DFT results

1. tungsten triselenide in P4/ncc, #130, -3% biaxial strain in the (001) plane: GFN1-xTB (tight binding) calculated energy gap 0.52 eV